DFT results

V2O3 (space group P1)
functional: r2SCAN+U
stiffness coefficient c44: 102 GPa
stiffness coefficient c55: 101 GPa
stiffness coefficient c66: 124 GPa
stiffness coefficient c14: -9.8 GPa
stiffness coefficient c15: 0.5 GPa
stiffness coefficient c16: -0.2 GPa

Ca4CoNi3O24Si8 (space group #3)
functional: r2SCAN+U
stiffness coefficient c44: 71.7 GPa
stiffness coefficient c55: 64.6 GPa
stiffness coefficient c66: 73.7 GPa
stiffness coefficient c15: -44.2 GPa
stiffness coefficient c25: -7.0 GPa
stiffness coefficient c35: -9.7 GPa

Y4Pd2InGe4 (space group C2/m)
functional: r2SCAN
stiffness coefficient c44: 71.0 GPa
stiffness coefficient c55: 43.1 GPa
stiffness coefficient c66: 63.0 GPa
stiffness coefficient c15: -10.4 GPa
stiffness coefficient c25: 10.2 GPa
stiffness coefficient c35: 6.9 GPa

Mg5Na2O16P4 (space group #2)
functional: r2SCAN
stiffness coefficient c24: 2.4 GPa
stiffness coefficient c25: 2.1 GPa
stiffness coefficient c26: 1.6 GPa
stiffness coefficient c34: 19.2 GPa
stiffness coefficient c35: -13.1 GPa
stiffness coefficient c36: 7.6 GPa

1T-hafnium disulfide (space group #164)
functional: r2SCAN+rVV10
stiffness coefficient c11: 153 GPa
stiffness coefficient c12: 28.2 GPa
stiffness coefficient c13: 8.3 GPa
stiffness coefficient c33: 37.0 GPa
stiffness coefficient c44: 10.2 GPa
stiffness coefficient c14: -3.2 GPa

Mg5MnSe6 (space group C2/m)
functional: r2SCAN
stiffness coefficient c44: 44.5 GPa
stiffness coefficient c55: 44.5 GPa
stiffness coefficient c66: 45.5 GPa
stiffness coefficient c15: 1.4 GPa
stiffness coefficient c25: -1.5 GPa
stiffness coefficient c35: -0.1 GPa

CaF7P (space group #2)
functional: r2SCAN
stiffness coefficient c11: 100 GPa
stiffness coefficient c12: 21.6 GPa
stiffness coefficient c13: 17.9 GPa
stiffness coefficient c22: 83.2 GPa
stiffness coefficient c23: 47.3 GPa
stiffness coefficient c33: 76.0 GPa

CrTaO4 (space group P21/c)
functional: r2SCAN+U
stiffness coefficient c11: 348 GPa
stiffness coefficient c12: 192 GPa
stiffness coefficient c13: 146 GPa
stiffness coefficient c22: 307 GPa
stiffness coefficient c23: 174 GPa
stiffness coefficient c33: 410 GPa